Simulation summary

A Zn atom (bonded to 4 O; 2.84 Å from the defect) at interstitial H (charge -1; as H on metal; nearest metals In at 1.7 Å, Ga at 2.6 Å, In at 2.7 Å, Ga at 2.8 Å and Zn at 2.8 Å) in amorphous multicomponent oxide with In, Ga and Zn cations in a mole ratio of 1:4:1 was studied in LAK on r2SCAN geometries (remark: such values missed their lab check; a learned potential made the glass; usually not the lowest form at this charge), where its electric quadrupole interaction constant C_Q(⁶⁷Zn) equals 14.9 MHz. A Zn atom (bonded to 5 O at 1.90 to 2.44 Å) in In-Zn-O in the amorphous phase (In:Zn at. ratio 1:2) (defect-free, quenched sample 7) was studied in HSE06 on r2SCAN geometries (remark: such values missed their lab check; a learned potential made the glass), where its electric quadrupole interaction constant C_Q(⁶⁷Zn) equals -15.0 MHz. A Zn atom (bonded to 4 O; 3.72 Å from the defect) at interstitial H (charge -1; as a hydroxyl; nearest metals Zn at 2.4 Å, In at 2.8 Å, In at 2.9 Å, In at 3.0 Å and In at 3.1 Å) in In-Zn-O in the amorphous phase (In:Zn at. ratio 2:1) was studied in LAK on r2SCAN geometries (remark: such values missed their lab check; a learned potential made the glass; metals trap two of the electrons, and in HSE06 such forms are almost never as stable as charge +1), where its electric quadrupole interaction constant C_Q(⁶⁷Zn) equals 16.7 MHz. Within HSE06 on r2SCAN geometries, a Zn atom (bonded to 4 O; 3.02 Å from the defect) at interstitial H (charge -1; as H on metal; nearest metals Ga at 1.7 Å, In at 1.8 Å, Zn at 3.0 Å, In at 3.0 Å and Zn at 3.1 Å) in amorphous multicomponent oxide with In, Ga and Zn cations in a mole ratio of 2:1:2 (remark: such values missed their lab check; a learned potential made the glass; usually not the lowest form at this charge; includes a lasting rearrangement of the glass) is found to have an electric quadrupole interaction constant C_Q(⁶⁷Zn) of 15.6 MHz. Within LAK on r2SCAN geometries, a Zn atom (bonded to 4 O; 3.22 Å from the defect) at an O vacancy with one H 3.1 Å away (charge -1; as H on metal; the missing O was bonded to 1 In, 1 Ga and 2 Zn; the metals nearest to the vacant site are In at 1.7 Å, In at 2.1 Å, Zn at 2.2 Å, Ga at 2.7 Å and Zn at 3.2 Å) in amorphous multicomponent oxide with In, Ga and Zn cations in a mole ratio of 1:1:2 (remark: such values missed their lab check; a learned potential made the glass; metals trap two of the electrons, and in HSE06 such forms are almost never as stable as charge +1; includes a lasting rearrangement of the glass) is found to have an electric quadrupole interaction constant C_Q(⁶⁷Zn) of 14.1 MHz. A Zn atom (bonded to 4 O; 2.81 Å from the defect) at an O vacancy with one H 4.2 Å away (charge +1; as H on metal; the missing O was bonded to 3 In and 1 Zn; the metals nearest to the vacant site are In at 2.0 Å, In at 2.3 Å, In at 2.5 Å, Zn at 2.6 Å and Zn at 2.6 Å) in In-Zn-O in the amorphous phase (In:Zn at. ratio 1:1) was studied in LAK on r2SCAN geometries (remark: such values missed their lab check; a learned potential made the glass), where its electric quadrupole interaction constant C_Q(⁶⁷Zn) equals -20.7 MHz. Within r²SCAN, a Zn atom (neighbours O at 1.87, 1.94 and 1.96 Å; nearest metal Zn at 2.85 Å; 2.32 Å from the defect) at interstitial H (charge +1; as a hydroxyl; nearest metals Zn at 2.3 Å, Zn at 2.3 Å, Ga at 2.4 Å, Zn at 2.5 Å and Ga at 3.0 Å) in Ga-Zn-O in the amorphous phase (Ga:Zn at. ratio 1:1) (remark: such values missed their lab check; a learned potential made the glass) is found to have an electric quadrupole interaction constant C_Q(⁶⁷Zn) of 50.0 MHz and a quadrupolar asymmetry of 0.56. A Zn atom (bonded to 4 O; 3.28 Å from the defect) at an O vacancy (charge +2; the missing O was bonded to 2 Ga and 2 Zn; nearest metals Zn at 2.1 Å, Ga at 2.5 Å, Zn at 2.5 Å, Ga at 3.3 Å and Ga at 3.3 Å) in amorphous multicomponent oxide with In, Ga and Zn cations in a mole ratio of 1:3:6 was studied in LAK on r2SCAN geometries (remark: such values missed their lab check; a learned potential made the glass; includes a lasting rearrangement of the glass), where its electric quadrupole interaction constant C_Q(⁶⁷Zn) equals 25.8 MHz. Within LAK on r2SCAN geometries, a Zn atom (bonded to 4 O; 3.09 Å from the defect) at interstitial H (charge -1; as H on metal; nearest metals Zn at 1.6 Å, Zn at 1.7 Å, Zn at 3.1 Å, Zn at 3.5 Å and Ga at 3.5 Å) in Ga-Zn-O in the amorphous phase (Ga:Zn at. ratio 1:5) (remark: such values missed their lab check; a learned potential made the glass; usually not the lowest form at this charge; includes a lasting rearrangement of the glass) is found to have an electric quadrupole interaction constant C_Q(⁶⁷Zn) of -17.2 MHz. Within LAK on r2SCAN geometries, a Zn atom (bonded to 4 O; 3.95 Å from the defect) at an O vacancy holding one H (charge +1; as H on metal; the missing O was bonded to 3 In; nearest metals In at 2.1 Å, In at 2.2 Å, In at 2.6 Å, Ga at 2.7 Å and Ga at 3.2 Å) in amorphous In-Ga-Zn oxide (In:Ga:Zn = 2:1:3) (remark: such values missed their lab check; a learned potential made the glass) is found to have an electric quadrupole interaction constant C_Q(⁶⁷Zn) of 12.6 MHz. Within HSE06 on r2SCAN geometries, a Zn atom (bonded to 4 O; 2.55 Å from the defect) at interstitial H (charge -1; as a hydroxyl; nearest metals Zn at 2.5 Å, Zn at 2.7 Å, In at 2.8 Å, In at 2.8 Å and In at 2.9 Å) in In-Zn-O in the amorphous phase (In:Zn at. ratio 5:1) (remark: such values missed their lab check; a learned potential made the glass; it may ionize in a larger cell; metals trap two of the electrons, and in HSE06 such forms are almost never as stable as charge +1) is found to have an electric quadrupole interaction constant C_Q(⁶⁷Zn) of -22.6 MHz. A Zn atom (bonded to 4 O; to 5 O without the defect; 2.35 Å from the defect) at an O vacancy (charge 0; the missing O was bonded to 2 In and 2 Zn; nearest metals In at 1.6 Å, In at 1.9 Å, Zn at 2.3 Å, Zn at 2.7 Å and Zn at 2.9 Å) in amorphous multicomponent oxide with In, Ga and Zn cations in a mole ratio of 5:1:6 was studied in LAK on r2SCAN geometries (remark: such values missed their lab check; a learned potential made the glass), where its electric quadrupole interaction constant C_Q(⁶⁷Zn) equals 21.6 MHz.